Simulation summary

Calculations on a neutral Ca antisite on the Pd site in CaPd4Au8 in C2/m (supercell size: 26 atoms) with HSEsol yield a density of states within about 0.4 eV of the Fermi energy of 0.280 states/eV per atom.
Calculations on a neutral Ti interstitial in TiPt5P in P4/mmm (28-atom cell) with HSE06 yield a density of states within about 0.4 eV of the Fermi energy of 0.599 states/eV per atom.
Calculations on Mo on the Fe site (next to 8 Fe) in Mn7Fe9 in Pm-3m (substituted fraction x = 1/18) with MS-B86bl (remark: doubtful: it includes the strain energy of another functional's geometry) yield a ΔE_sub of -0.20 eV.
Calculations on Ti3Ni4 in R-3 with MGGAC yield a density of states within about 0.4 eV of the Fermi energy of 0.791 states/eV per atom.